First-principles data

We ran HSE06 on a (010)-oriented surface of TiTaO4 in P2_1/c (9.4 Å slab) and found that its largest spin moment on one atom is 0.725 μB.

When Nb substituting for Al in Ti3Al in P63/mmc (1 in 6) is calculated with PBEsol, the substitution energy is 1.88 eV.

We ran r2SCAN on the (11-20) surface of RuTlF6 in R-3m (11.5 Å film) and found that its electron affinity is 7.01 eV.

When a two-dimensional structure of CaBiBS4 in C2/m (layer count 2) is calculated with rVV10, the hole mass (harmonic mean over directions) is 0.583 m_e.